First-principles data

formula; system; method; remark; result
bare Ru(0001); "RuO4 adsorbed on a full inhibitor layer of benzenethiol (bound by PhSH → C6H5* + S* + ½ H2; 1.9 per nm²), 1.57 nm² cell"; transition-state theory on optB88-vdW//r2SCAN+rVV10; "not checked against measurements; the inhibitors move aside, over an unknown barrier; with estimated vibrations"; "activation energy of non-dissociative desorption at 250 °C (Arrhenius) 2.95 eV; log10 of the molecular desorption rate constant in s⁻¹ at 150 °C -17.5; log10 of the molecular desorption rate constant in s⁻¹ at 250 °C -10.7; log10 of the molecular desorption rate constant in s⁻¹ at 350 °C -6.2"
non-crystalline SiO₂ with 4.1 surface OH groups per square nanometer; "WCl5 adsorbed on a full inhibitor layer of acetic acid (bound by AcOH + OH* → C2H3O2* + H2O; 3.4 per nm²), less one molecule per cell,, 1.45 nm² cell"; transition-state theory on HSE06-D3(BJ)//r2SCAN+rVV10; "not checked against measurements; one patch of a glass that a learned potential made; the slab has a lower form; with estimated vibrations"; "activation energy of non-dissociative desorption at 400 °C (Arrhenius) 1.26 eV; log10 of the molecular desorption rate constant in s⁻¹ at 250 °C 5.7; log10 of the molecular desorption rate constant in s⁻¹ at 400 °C 8.4; log10 of the molecular desorption rate constant in s⁻¹ at 550 °C 10.1"
non-crystalline Al₂O₃ with 7.2 surface OH groups per square nanometer; butylphosphonic acid adsorbed, 1.11 nm² cell; transition-state theory on optB88-vdW//r2SCAN+rVV10; "not checked against measurements; one patch of a glass that a learned potential made; the slab has a lower form"; "activation energy of non-dissociative desorption at 250 °C (Arrhenius) 2.59 eV; log10 of the molecular desorption rate constant in s⁻¹ at 150 °C -8.7; log10 of the molecular desorption rate constant in s⁻¹ at 250 °C -2.8; log10 of the molecular desorption rate constant in s⁻¹ at 350 °C 1.2; log10 of the molecular desorption rate constant in s⁻¹ at 450 °C 4.1"
non-crystalline HfO₂ with 6.7 surface OH groups per square nanometer; "tricarbonyl(trimethylenemethane)ruthenium adsorbed on a full inhibitor layer of trimethoxy(propyl)silane (bound by Si(nPr)(OMe)3 + H* → SiC5H13O2* + CH4O; 2.5 per nm²), less one molecule per cell,, 1.19 nm² cell"; transition-state theory on rev-vdW-DF2//r2SCAN+rVV10; "not checked against measurements; one patch of a glass that a learned potential made; with estimated vibrations"; "activation energy of non-dissociative desorption at 250 °C (Arrhenius) 0.49 eV; log10 of the molecular desorption rate constant in s⁻¹ at 150 °C 11.7; log10 of the molecular desorption rate constant in s⁻¹ at 250 °C 12.8"
amorphous Si3N4 with 4.3 NH2 and 4.3 NH per nm²; 1-hexyne adsorbed, 1.16 nm² cell; transition-state theory on r2SCAN+rVV10; "not checked against measurements; one patch of a glass that a learned potential made; the slab has a lower form"; "activation energy of non-dissociative desorption at 250 °C (Arrhenius) 0.69 eV; log10 of the frequency factor for molecular desorption in s⁻¹ at 250 °C 17.2; log10 of the molecular desorption rate constant in s⁻¹ at 150 °C 8.9; log10 of the molecular desorption rate constant in s⁻¹ at 250 °C 10.5; log10 of the molecular desorption rate constant in s⁻¹ at 350 °C 11.6; log10 of the molecular desorption rate constant in s⁻¹ at 450 °C 12.3"
clean W(110) surface; "bis(diethylamino)silane adsorbed on a full inhibitor layer of (dimethylamino)trimethylsilane (bound by SiMe3(NMe2) → SiC5H14N* + ½ H2; 2.0 per nm²), less one molecule per cell,, 1.48 nm² cell"; transition-state theory on rev-vdW-DF2//r2SCAN+rVV10; "not checked against measurements; with estimated vibrations"; "activation energy of non-dissociative desorption at 250 °C (Arrhenius) 3.21 eV; log10 of the molecular desorption rate constant in s⁻¹ at 150 °C -17.8; log10 of the molecular desorption rate constant in s⁻¹ at 250 °C -10.5; log10 of the molecular desorption rate constant in s⁻¹ at 350 °C -5.5"